First-principles data

Compound & Case & Theory & Remark & Reaction energy for dissociation at 0 K [eV] \\
\hline
gas-phase dissociation Zn(OH)(dmap)⁺ (rearranged) → Zn(OH)⁺ + dmap & dmap: 1-dimethylamino-2-propoxo & ωB97M-V//ωB97X-D3(BJ) & not checked against measurements & 4.91 \\
gas-phase dissociation ZnMe(Me-amd)⁺ → ZnMe⁺ + Me-amd & Me-amd: N,N'-dimethylacetamidinato & ωB97M-V//ωB97X-D3(BJ) & not checked against measurements & 3.59 \\
the gas-phase dissociation WClBr2⁻ → WBr2⁻ + Cl & - & ωB97M-V//ωB97X-D3(BJ) & not checked against measurements; a ground state's spin is unsure & 4.47 \\
the gas-phase dissociation AlMe(SiH3)⁺ → AlMe⁺ + SiH3 & - & ωB97M-V//ωB97X-D3(BJ) & not checked against measurements & 2.99 \\
the gas-phase dissociation RhOCl2⁻ → RhCl2 + O⁻ & - & ωB97M-V//ωB97X-D3(BJ) & not checked against measurements; unsure, as CCSD(T) disagrees & 5.27 \\
gas-phase decomposition of the HfCl3(OAc)⁻ anion to OAc⁻ and neutral HfCl3 & - & ωB97M-V//ωB97X-D3(BJ) & not checked against measurements & 3.41 \\
gas-phase dissociation WCl5(OEt)⁺ → WCl5⁺ + OEt & - & ωB97M-V//ωB97X-D3(BJ) & not checked against measurements; a structure keeps a stray imaginary mode; the ion is at best metastable & 1.75 \\
gas-phase dissociation Mo(CF3)Cl5⁺ (rearranged) → Mo(CF3)Cl4⁺ (rearranged) + Cl & - & ωB97M-V//ωB97X-D3(BJ) & not checked against measurements & 2.56 \\
loss of Cl⁻ from gaseous CCl3I⁻ to give CCl2I & - & ωB97M-V//ωB97X-D3(BJ) & not checked against measurements & 1.04 \\
gas-phase fragmentation [(CH2SiH3)2]⁺ → [SiH3CH2CH2]⁺ + SiH3 & parent molecule: 1,4-disilabutane & ωB97M-V//ωB97X-D3(BJ) & not checked against measurements & 1.39 \\
gas-phase dissociation Hdmae⁺ → NMe2⁺ + CH2CH2OH & parent molecule: 2-dimethylaminoethanol & ωB97M-V//ωB97X-D3(BJ) & not checked against measurements; a ground state's spin is unsure; the ion is taken intact, though it has a lower isomer & 4.62 \\
gas-phase fragmentation of ZnCl2(OH2)⁺ to Cl⁺ and neutral ZnCl(OH2) & - & ωB97M-V//ωB97X-D3(BJ) & not checked against measurements & 7.17 \\
bond cleavage in gaseous RuI(CO)3⁻ yielding Ru(CO)3⁻ and a neutral I atom & - & ωB97M-V//ωB97X-D3(BJ) & not checked against measurements; unsure, as CCSD(T) disagrees & 3.64 \\
gas-phase reaction TiCl2(NH2)2⁻ → TiCl2(NH2)⁻ + NH2 & - & ωB97M-V//ωB97X-D3(BJ) & not checked against measurements; unsure, as CCSD(T) disagrees & 3.71 \\
loss of I⁻ from gaseous AlHI⁻ to give AlH & - & ωB97M-V//ωB97X-D3(BJ) & not checked against measurements & 1.01 \\
gas-phase dissociation of the loosely bound Pt(CO)2(OH2)⁻ complex into Pt(CO)2⁻ and H2O & - & ωB97M-V//ωB97X-D3(BJ) & not checked against measurements & 0.43 \\
the gas-phase dissociation GaMe2(OH2)⁻ (in loosely held pieces) → GaMe(OH2) + CH3⁻ & - & ωB97M-V//ωB97X-D3(BJ) & not checked against measurements & 2.55 \\
gas-phase dissociation SiMe2(SMe)⁻ → SiMe(SMe) + CH3⁻ & - & ωB97M-V//ωB97X-D3(BJ) & not checked against measurements & 3.37 \\
Cl⁻ formation from gas-phase SCl⁻ by S atom loss & - & ωB97M-V//ωB97X-D3(BJ) & not checked against measurements & 1.90 \\
gas-phase cleavage of FeBr(CO)3⁺ into FeBr(CO)2 and CO with charge retention on CO & - & ωB97M-V//ωB97X-D3(BJ) & not checked against measurements; far from the other functionals; a ground state's spin is unsure & 7.30 \\
H loss from MoH(CO)2⁺ to give Mo(CO)2⁺ in the gas phase & - & ωB97M-V//ωB97X-D3(BJ) & not checked against measurements; a ground state's spin is unsure & 2.20 \\
bond cleavage in gaseous TiCl3(OSiH3)⁻ yielding TiCl2(OSiH3)⁻ and a neutral Cl atom & - & ωB97M-V//ωB97X-D3(BJ) & not checked against measurements; unsure, as CCSD(T) disagrees & 4.69 \\
gas-phase reaction CuCl(CO)⁻ → CuCl⁻ + CO & - & ωB97M-V//ωB97X-D3(BJ) & not checked against measurements & 0.99 \\
H loss from SnH(OH)3⁺ to give Sn(OH)3⁺ in the gas phase & - & ωB97M-V//ωB97X-D3(BJ) & not checked against measurements & 0.75 \\
gas-phase dissociation Ir(EtCp)(C2H4)⁺ → Ir(C2H4) + EtCp⁺ & - & ωB97M-V//ωB97X-D3(BJ) & not checked against measurements; a ground state's spin is unsure & 5.21 \\
gas-phase fragmentation of Re(O)H⁺ to H⁺ and neutral ReO & - & ωB97M-V//ωB97X-D3(BJ) & not checked against measurements; a ground state's spin is unsure; lacks the spin-orbit correction & 8.07 \\
gas-phase dissociation SnH2(vinyl)⁻ → SnH(vinyl) + H⁻ & - & ωB97M-V//ωB97X-D3(BJ) & not checked against measurements & 3.03 \\
gas-phase dissociation SnMe3(GeH3)⁻ → SnMe3⁻ + GeH3 & - & ωB97M-V//ωB97X-D3(BJ) & not checked against measurements; the ion is at best metastable & 1.07 \\
bond cleavage in gaseous BHCl⁻ yielding BCl⁻ and a neutral H atom & - & ωB97M-V//ωB97X-D3(BJ) & not checked against measurements & 3.46 \\
bond cleavage in gaseous MnH(CO)2⁻ yielding Mn(CO)2⁻ and a neutral H atom & - & ωB97M-V//ωB97X-D3(BJ) & not checked against measurements; spin-contaminated; a ground state's spin is unsure & 3.27 \\
the gas-phase dissociation NHtBu⁺ (rearranged) → (CH3)2CNH⁺ + CH3 & parent molecule: tert-butylaminyl radical & ωB97M-V//ωB97X-D3(BJ) & not checked against measurements & 4.70 \\
the gas-phase dissociation ZrCp2Cl2⁺ → ZrCp2Cl + Cl⁺ & - & ωB97M-V//ωB97X-D3(BJ) & not checked against measurements & 8.89 \\